DFT results

InGaZnO4 (amorphous, low density, 4.75 g/cm³), O atom (bonded to 2 Ga and 1 Zn; 3.71 Å from the defect) at interstitial H (charge -1; as H on metal; nearest metals In at 1.7 Å, In at 3.0 Å, Ga at 3.2 Å, In at 3.3 Å and Zn at 3.6 Å) by LAK on r2SCAN geometries (remark: such values missed their lab check; a learned potential made the glass; usually not the lowest form at this charge; the sign means little, as η is near 1) => electric quadrupole coupling constant C_Q of the O-17 nucleus 3.90 MHz
4H-CSi, nitrogen-fluorine pair (N_C–F_i), 4H polytype, charge +1, spin 1/2, on the quasi-cubic site of C, about Cs symmetry, nucleus: C with 4 Si at 1.88 to 1.92 Å, 3.12 Å from the atom with the most spin, mean of 2 alike by r2SCAN on HSE06 geometries (remark: this charge is never the stable one) => Voronoi spin population of the atom 0.012 electrons
MoO2I adsorbed on Mo(110) precovered with 6.2 O per nm², 1.12 nm² cell by RPBE//rev-vdW-DF2 (remark: the same calculation in rev-vdW-DF2 missed its lab check on clean surfaces; the layer rearranges into a higher form than its reference, and a lower one may exist; a bond is so stretched that an adsorbate may be little more than its pieces; an adsorbed state may be short-lived) => change in adsorption energy relative to the clean surface (positive = weaker binding) 1.59 eV
CH3NCNCH3 adsorbed on Si-terminated CoSi2(111) by optB88-vdW//rev-vdW-DF2 (remark: the same calculation in rev-vdW-DF2 missed its lab check on binding energies) => harmonic free energy of adsorption at 10 Pa and 200 °C -0.93 eV, harmonic free energy of adsorption at 10 Pa and 300 °C -0.63 eV, harmonic free energy of adsorption at 10 Pa and 400 °C -0.34 eV
the gas-phase dissociative ionization e⁻ + CFClBr → CClBr⁺ + F + 2 e⁻ by B2GP-PLYP-D3(BJ)//ωB97X-D3(BJ) (remark: not checked against measurements) => thermodynamic threshold energy at 0 K 13.04 eV
clean Cu(111), band of the C-C stretch of CH bonded to two C (mixed with the C-C stretch of CH bonded to two C and Cu; the 2nd highest in wavenumber of 3 such; one mode per cell) at the reacting site after the step aniline → NHPh* + H* (aniline dissociates at a bond to H), 0.9 nm² cell by PBEsol (remark: the product may have lower forms) => average length of the stretching bonds 1.400 Å
Al2BaGe2 [I4/mmm], r2SCAN structure by LAK + Boltzmann transport with a constant mean free path (remark: the same calculation in r2SCAN missed its lab check) => ordinary RH at 295 K (H ∥ a, low-field limit, negative if electron-like) 21.9 ×10⁻¹⁰ m³/C, weak-field ordinary Hall constant at 295 K for a c-axis field (positive if hole-like) -2.55 ×10⁻¹⁰ m³/C, ordinary ⟨RH⟩ (295 K, B → 0, orientation average) 13.7 ×10⁻¹⁰ m³/C
SiO2(101) surface (α-cristobalite) bearing 4.9 OH/nm² as single silanols, reaction O-WCl4* + GeH4 → O-WHCl3* + GeH3Cl (ligand swap with a co-reactant; following O-H* + WCl5 → O-WCl4* + HCl; the grafted W is bonded to one O and one OH of the surface), 1.63 nm² cell by transition-state theory on HSE06-D3(BJ)//r2SCAN+rVV10 (remark: not checked against measurements) => base-10 logarithm of the rate constant (s⁻¹) at 300 °C, with the adsorbed state as the initial state 4.2, base-10 logarithm of the rate constant (s⁻¹) at 400 °C, with the adsorbed state as the initial state 5.4
gas-phase reaction AuCl(SMe2) → AuCl + Me2S by a collision-limit estimate on r2SCAN-D4//PBE0-D3(BJ) (remark: not checked against measurements) => log10 of an upper bound on the high-pressure rate constant in s⁻¹ at 200 °C -7.8, log10 of an upper bound on the high-pressure rate constant in s⁻¹ at 300 °C -3.4, log10 of an upper bound on the high-pressure rate constant in s⁻¹ at 400 °C -0.3
cubic diamond (C), platinum at a substitutional site, in the growth that favours it most, with chemical potentials relative to the elements of 0 eV for Pt and 0.12 eV for C by r2SCAN with HSE06 band edges (remark: not converged with the cell's size; an unsure finite-size correction; not checked against measurements) => formation energy in the +2 charge state with the Fermi level at the valence band maximum 9.12 eV
zinc-blende Ge0.5Si0.5, carbon dopant on a germanium site, ordered model, neutral, 1e20 defects/cm³ by HSE06 (partly with r2SCAN force constants) + T-matrix and Boltzmann transport (remark: the same calculation in r2SCAN missed its lab check; the real, disordered material conducts heat much less well) => loss of lattice thermal conductivity (LTC) at room temperature 42 %, extra thermal resistivity at room temperature 5.5 m K/kW
a-InGaZnO (In:Ga:Zn = 2:1:2), O atom (bonded to 1 In and 3 Zn; 3.14 Å from the defect) at an O vacancy (charge 0; the missing O was bonded to 2 In and 2 Zn; nearest metals Zn at 1.8 Å, In at 1.9 Å, Zn at 2.2 Å, In at 2.5 Å and In at 2.9 Å) by LAK on r2SCAN geometries (remark: such values missed their lab check; a learned potential made the glass; it may ionize in a larger cell) => electric quadrupole coupling constant C_Q of the O-17 nucleus -1.73 MHz
diamond cubic Si [Fd-3m], platinum-carbon pair (Pt_Si–C_i), charge -1, spin 1/2, about Cs symmetry, nucleus: Si with 1 C at 1.87 Å, 3 Si at 2.30 to 2.51 Å and 1 Pt at 2.40 Å, 1.87 Å from the atom with the most spin, mean of 2 alike by HSE06 (remark: the isotropic part lacks core polarization) => A_iso(²⁹Si) 28.2 MHz, axial spin-dipolar term b of the ²⁹Si A-tensor (A∥ = a_iso + 2b) -0.77 MHz
monoclinic (P21/c) HfO2 with Sc on 6.25% of the cation sites and compensating vacancies on 1.56% of the O sites, clamped to the polar phase's (001) plane at +3% biaxial strain, in its own lowest orientation, one quasi-random Hf30Sc2O63 cell by r²SCAN (remark: not checked against measurements) => computed bandgap energy (counting any defect levels) 4.15 eV
Sn-substituted anatase TiO2 (1 Sn on Ti sites per 16 formula units), stress-free by r2SCAN+rVV10 (remark: this method missed its lab check; these methods wrongly put other TiO2 phases below rutile) => energy with the rutile phase taken as zero 13.9 meV per formula unit
monoclinic HfO2, manganese dopant on a hafnium site, charge -1, spin 2, about C1 symmetry, nucleus: O with 3 Hf at 2.08 to 2.18 Å and 1 Mn at 2.26 Å, 2.26 Å from the atom with the most spin by HSE06 => principal component of A(¹⁷O) with the smallest absolute value -8.87 MHz, intermediate-magnitude principal value of the ¹⁷O hyperfine tensor -8.94 MHz, ¹⁷O HFC principal value Aii (greatest in magnitude) -14.5 MHz, A_iso^core(¹⁷O) 1.13 MHz